Calculated properties

r2SCAN-D4/SMD//B3LYP-D4 gives wet OH⁻ etch of the Si-C bond in SiF3-CH=CH2 (cluster model of low-k film, as-made or plasma-exposed) (3 further explicit waters, etchant at 1 mol/L, associative path) (remark: this method missed its lab check) a Gibbs energy barrier at 25 °C (largest rise from the reactants or any minimum reached first) of 111.4 kJ/mol and a log10 of the Eyring rate per bond in s⁻¹ (25 °C, 1 mol/L of etchant) of -6.7.

PBE0-D3(BJ)/SMD//B3LYP-D4 predicts that the reaction of H3O⁺(aq) with the SiO2 model cluster Si(OH)3-OSiH3 that hydrolyzes the Si–O bond (6 further explicit waters, etchant at 1 mol/L, an alternative to the lowest path found, associative path) (remark: this method missed its lab check; probably too high, as the hydronium must stay beside the bond) has a Gibbs energy barrier at 25 °C (largest rise from the reactants or any minimum reached first) of 77.9 kJ/mol.

DLPNO-CCSD(T)/CBS//B3LYP-D4 plus ωB97M-V/SMD solvation predicts that OH⁻-induced Si–H bond rupture in Si(SiH3)3-H (a molecular model of silicon) in aqueous media (2 further explicit waters, etchant at 1 mol/L, an alternative to the lowest path found, associative path) (remark: this method missed its lab check) has a Gibbs energy barrier at 25 °C (largest rise from the reactants or any minimum reached first) of 84.3 kJ/mol.

PBE0-D3(BJ)/SMD//B3LYP-D4 gives the reaction of H3PO4 with Si(OH)3–OSi(OH)3 (model compound for SiO2) that cleaves the Si–O linkage in aqueous solution (4 further explicit waters, etchant at 1 mol/L, an alternative to the lowest path found, associative path) (remark: this method missed its lab check) a Gibbs energy barrier at 25 °C (largest rise from the reactants or any minimum reached first) of 64.7 kJ/mol.

LC-ωPBE-D3(BJ)/SMD//B3LYP-D4 gives the silicon nitride wet-etch step in which water, aided by H3PO4, cleaves the Si-N bond of the model cluster Si(NH2)3-NH2 in aqueous solution (3 further explicit waters, etchant at 1 mol/L, associative path) (remark: this method missed its lab check; ωB97M-V's Si-N barriers are far below those from measured etch rates) a Gibbs energy barrier at 25 °C (largest rise from the reactants or any minimum reached first) of 39.8 kJ/mol and a log10 of the Eyring rate per bond in s⁻¹ (25 °C, 1 mol/L of etchant) of 5.8.

ωB97M-V/C-PCM//B3LYP-D4 gives water attack on the SiN_x model cluster Si(NH2)3-NH2 in the aqueous phase with rupture of the Si–N bond (2 further explicit waters, in pure water, an alternative to the lowest path found, associative path) (remark: this method missed its lab check; ωB97M-V's Si-N barriers are far below those from measured etch rates) a Gibbs energy barrier at 25 °C (largest rise from the reactants or any minimum reached first) of 82.5 kJ/mol.

PBE0-D3(BJ)/SMD//B3LYP-D4 predicts that the aqueous cleavage of the Y-O bond of YCl2(H2O)-OY(OH)2(H2O) (a cluster model of Y2O3) by H3PO4 (3 further explicit waters, etchant at 1 mol/L, an alternative to the lowest path found, a path on which the metal first binds the new group) (remark: this method missed its lab check; the metal has fewer neighbors than in many solids, so may react far more easily than its film; the metal may hold too few waters; ωB97M-V's barriers on metals are below measured ones; forms with a further bridge, which can be much lower, were left out) has a Gibbs energy barrier at 25 °C (largest rise from the reactants or any minimum reached first) of 40.1 kJ/mol.

PBE0-D3(BJ)/SMD//B3LYP-D4 predicts that the aqueous cleavage of the Si-C bond of Si(CH3)(OH)2-CH3 (a cluster model of a low-k organosilicate) by acid hydrolysis with H3O⁺ (3 further explicit waters, etchant at 1 mol/L, dissociative path) (remark: this method missed its lab check; probably too high, as the hydronium must stay beside the bond) has a Gibbs energy barrier at 25 °C (largest rise from the reactants or any minimum reached first) of 153.0 kJ/mol and a log10 of the Eyring rate per bond in s⁻¹ (25 °C, 1 mol/L of etchant) of -14.0.

r2SCAN-D4/SMD//B3LYP-D4 predicts that the aqueous oxidation of the Ga-P bond of Ga(OH)2(H2O)-PH2 (a cluster model of GaP) by H2O2 with H3O⁺ (3 further explicit waters, etchant at 1 mol/L, its parts already together, multistep oxidation) (remark: this method missed its lab check; the metal has fewer neighbors than in many solids, so may react far more easily than its film; the metal may hold too few waters; ωB97M-V's barriers on metals are below measured ones) has a Gibbs energy barrier at 25 °C (largest rise from the reactants or any minimum reached first) of 45.4 kJ/mol and a log10 of the Eyring rate per bond in s⁻¹ (25 °C, 1 mol/L of preassociated etchant) of 4.8.

PBE0-D3(BJ)/SMD//B3LYP-D4 predicts that the aqueous oxidation of the Si-As bond of SiH2(OH)-AsH2 (a cluster model of arsenic-doped silicon) by H2O2 with F⁻ (3 further explicit waters, etchant at 1 mol/L, its parts already together, an alternative to the lowest path found, multistep oxidation) (remark: this method missed its lab check) has a Gibbs energy barrier at 25 °C (largest rise from the reactants or any minimum reached first) of 61.2 kJ/mol.

r2SCAN-D4/SMD//B3LYP-D4 gives the aqueous oxidation of the Ge-H bond of Ge(GeH3)F2-H (a cluster model of germanium) by peracetic acid (3 further explicit waters, etchant at 1 mol/L, an alternative to the lowest path found, one-step oxidation) (remark: this method missed its lab check; ωB97M-V's barriers for Ge and SiGe are far above those from measured etch rates) a Gibbs energy barrier at 25 °C (largest rise from the reactants or any minimum reached first) of 66.1 kJ/mol.

ωB97M-V/SMD//B3LYP-D4 predicts that the aqueous cleavage of the Si-C bond of Si(OH)3-C2H5 (a cluster model of a low-k film, as made or after a plasma) by acid hydrolysis with H3O⁺ (3 further explicit waters, etchant at 1 mol/L, dissociative path) (remark: this method missed its lab check; probably too high, as the hydronium must stay beside the bond) has a Gibbs energy barrier at 25 °C (largest rise from the reactants or any minimum reached first) of 171.1 kJ/mol, a log10 of the Eyring rate per bond in s⁻¹ (25 °C, 1 mol/L of etchant) of -17.2 and a log10 of the second-order Eyring rate constant per bond in L mol⁻¹ s⁻¹ (25 °C, dilute limit) of -17.2.

LC-ωPBE-D3(BJ)/SMD//B3LYP-D4 predicts that the aqueous cleavage of the Sn-O bond of Sn(OH)3-OGa(OH)2(H2O) (a cluster model of an oxide of In, Ga, Zn or Sn, such as IGZO or ITO) by water (3 further explicit waters, in pure water, hydrolysis) (remark: this method missed its lab check; the metal has fewer neighbors than in many solids, so may react far more easily than its film; the metal may hold too few waters; ωB97M-V's barriers on metals are below measured ones; forms with a further bridge, which can be much lower, were left out) has a Gibbs energy barrier at 25 °C (largest rise from the reactants or any minimum reached first) of 50.5 kJ/mol and a log10 of the Eyring rate per bond in s⁻¹ (25 °C, in pure water) of 3.9.

r2SCAN-D4/SMD//B3LYP-D4 predicts that the reaction of the F⁻ anion with the silicon nitride model compound SiF3-N(SiH3)2 to break the Si–N bond under aqueous conditions (6 further explicit waters, etchant at 1 mol/L, associative path) (remark: this method missed its lab check; ωB97M-V's Si-N barriers are far below those from measured etch rates) has a Gibbs energy barrier at 25 °C (largest rise from the reactants or any minimum reached first) of 34.6 kJ/mol and a log10 of the Eyring rate per bond in s⁻¹ (25 °C, 1 mol/L of etchant) of 6.7.

ωB97M-V/SMD//B3LYP-D4 gives water attack on Si(OH)3-OH with Si–O bond rupture under aqueous conditions (no further explicit waters, etchant at 1 mol/L, associative path) (remark: this method missed its lab check) a Gibbs energy barrier at 25 °C (largest rise from the reactants or any minimum reached first) of 139.6 kJ/mol and a log10 of the Eyring rate per bond in s⁻¹ (25 °C, in pure water) of -11.7.

ωB97M-V/SMD//B3LYP-D4 predicts that the aqueous wet-etch step in which HF breaks the Si-Br bond of Si(SiH3)3-Br (a cluster model for silicon previously etched with a halogen) (4 further explicit waters, etchant at 1 mol/L, associative path) (remark: this method missed its lab check; rough, as its top isn't a saddle) has a Gibbs energy barrier at 25 °C (largest rise from the reactants or any minimum reached first) of 29.7 kJ/mol and a log10 of the Eyring rate per bond in s⁻¹ (25 °C, 1 mol/L of etchant) of 7.6.